Computed values

At the r2SCAN level, KBa4Nb3S12 (space group P1, triclinic) shows a shear modulus G of 9 GPa and an E of 23 GPa. At the r2SCAN level, Rh2Se3 (space group R-3c, rhombohedral) shows a shear modulus G of 61 GPa and an E of 159 GPa. According to PBEsol, W2BeB3 (space group Pmm2) has a shear modulus G of 183 GPa and an E of 457 GPa. According to r2SCAN+rVV10, CsNaO (space group Pnma, orthorhombic) has a shear modulus G of 9.9 GPa and an E of 23.5 GPa. At the r2SCAN+U level, Sr2CoTaO6 (space group Fm-3m) shows a shear modulus G of 121 GPa and an E of 300 GPa. According to r2SCAN, ZrRuSi3 (space group I4mm, tetragonal) has a shear modulus G of 48 GPa and an E of 130 GPa. At the r2SCAN level, HoAgSiO4 (space group Pnma, orthorhombic) shows a shear modulus G of 40.8 GPa and an E of 111 GPa. At the r2SCAN+rVV10 level, KSi4(SeH)3Se7 (space group P-1, triclinic) shows a shear modulus G of 6.2 GPa and an E of 15.6 GPa. According to r2SCAN, LuMn2B6 (space group Immm) has a shear modulus G of 173.7 GPa and an E of 409 GPa. According to r2SCAN, omeiite (OsAs2) (space group Pnnm) has a shear modulus G of 134 GPa and an E of 322 GPa. According to r2SCAN, MoSi2-type Zr2Cu has a shear modulus G of 48 GPa and an E of 127 GPa. According to r2SCAN, rhombohedral BiAlO3 (space group R3c, rhombohedral) has a shear modulus G of 72 GPa and an E of 183 GPa. According to r2SCAN, Mo4Ni3Al5B4 (space group Pmmm) has a shear modulus G of 122.9 GPa and an E of 310 GPa. According to r2SCAN, BiPO4 (space group P2_1/m, monoclinic) has a shear modulus G of 37 GPa and an E of 92 GPa. At the r2SCAN+rVV10 level, AgAlCl4 (space group I-4, tetragonal) shows a shear modulus G of 3.2 GPa and an E of 8.9 GPa. According to r2SCAN, BaHf(BO3)2 (space group R-3) has a shear modulus G of 43 GPa and an E of 113 GPa.